Formula  Space group  Case  Functional  net magnetization [Bohr magnetons per atom]
BaCo<sub>4</sub>O<sub>8</sub>Sr  P-3  +3% [0001] uniaxial strain  PBEsol  0.00